At the DFT (PBE) level, half-Heusler SnAuMg shows a density of states N(E) averaged over approximately EF ± 0.2 eV of 0.349 states/eV per atom and an average electron speed at the Fermi level of 9.817 10⁵ m/s.
According to DFT (PBE), L12 PtPd3 has a density of states N(E) averaged over approximately EF ± 0.2 eV of 1.942 states/eV per atom, a Hill shear modulus of 47.11 GPa, an E_VRH of 130.5 GPa, a C11 of 224.3 GPa, a C12 of 171.5 GPa and a C44 of 69.38 GPa.
According to r2SCAN+rVV10, Li2TlAl (Fm-3m) has a density of states N(E) averaged over approximately EF ± 0.2 eV of 0.285 states/eV per atom.
At the DFT (PBEsol) level, Fe2Co2Ni3 (I4mm) shows a density of states N(E) averaged over approximately EF ± 0.2 eV of 1.002 states/eV per atom, a spin polarization around the Fermi energy of -66.15 % and a largest on-site spin moment of 2.603 μ_B.
At the DFT-LDA level, Al3NiCoRu (P4mm) shows a density of states N(E) averaged over approximately EF ± 0.2 eV of 0.418 states/eV per atom.
At the DFT (PBE) level, Al5CuPt2 (Pm) (+3% biaxial strain in the (010) plane, other dimensions held) shows a density of states N(E) averaged over approximately EF ± 0.2 eV of 0.303 states/eV per atom.
At the DFT (PBEsol) level, TaW (Cmmm) (+1.2% biaxial strain in the (001) plane) shows a density of states N(E) averaged over approximately EF ± 0.2 eV of 0.709 states/eV per atom, an average electron speed at the Fermi level of 6.680 10⁵ m/s, a total energy per atom referenced to zero strain of 4.955 meV atom⁻¹ and an average in-plane stress (tensile positive) of 3.850 GPa.
According to LDA (VWN), NbTi2N3 (P-3m1) (+1.5% uniaxial strain along [0001], other dimensions held) has a density of states N(E) averaged over approximately EF ± 0.2 eV of 0.459 states/eV per atom.
At the DFT (PBE) level, PtSi (Pnma) (at 12 GPa) shows a density of states N(E) averaged over approximately EF ± 0.2 eV of 0.230 states/eV per atom.
According to BLYP, L12 Ga3Lu has a density of states N(E) averaged over approximately EF ± 0.2 eV of 0.381 states/eV per atom, an average electron speed at the Fermi level of 7.965 10⁵ m/s, a Hill shear modulus of 21.00 GPa, an E_VRH of 55.48 GPa, a C11 of 83.41 GPa and a C12 of 35.62 GPa.
At the DFT-LDA level, CoFeMn2 (Pmmm) (+1.5% biaxial strain in the (001) plane, other dimensions held) (remark: doubtful) shows a density of states N(E) averaged over approximately EF ± 0.2 eV of 1.425 states/eV per atom.
At the DFT (PBEsol) level, ordered Zr0.5Ti0.5N (R-3m) shows a density of states N(E) averaged over approximately EF ± 0.2 eV of 0.385 states/eV per atom and an average electron speed at the Fermi level of 6.932 10⁵ m/s.
At the DFT (PBEsol) level, SiC (R3m) (at 3 GPa) shows a density of states N(E) averaged over approximately EF ± 0.2 eV of 0.160 states/eV per atom.
At the DFT (PBEsol) level, Al2Ni5Pt (R-3m) (at 6 GPa) shows a density of states N(E) averaged over approximately EF ± 0.2 eV of 0.728 states/eV per atom.
According to r2SCAN meta-GGA, zinc blende FeN has a density of states N(E) averaged over approximately EF ± 0.2 eV of 0.546 states/eV per atom and an average electron speed at the Fermi level of 4.081 10⁵ m/s.
At the r2SCAN meta-GGA level, ordered Zr0.5Ti0.5Si (Pmn2_1) (-1% biaxial strain in the (010) plane) shows a density of states N(E) averaged over approximately EF ± 0.2 eV of 0.280 states/eV per atom.